Calculated properties

ordered Ta0.5Nb0.5Co2 [P-3m1, #164], P-3m1 ordering, 38% unlike pairs by HSE12s => electronic density of states near the Fermi level (within about 0.4 eV) 0.426 states/eV per atom, spin polarization around the Fermi energy 7.95 %, maximum local spin moment 2.330 μB